orthorhombic LuRuSi [Pnma] by r²SCAN, from the optical spectrum -> plasma frequency of the conduction electrons 3.23 eV
orthorhombic CaRhSb [Pnma] by DFT-r2SCAN -> theoretical density 6.76 g/cc, formation energy ΔE_cp relative to the most competing phases 14 meV atom⁻¹, crystal binding energy relative to isolated atoms 4.25 eV atom⁻¹, total density of states (TDOS) at E_F 0.57 per eV per atom
Pb2BrCl3 [P21/m] by r²SCAN+rVV10 -> formation energy -1.37 eV atom⁻¹
monoclinic La2O(CN2)2 [C2/c] by DFT-r2SCAN -> formation energy -1.47 eV atom⁻¹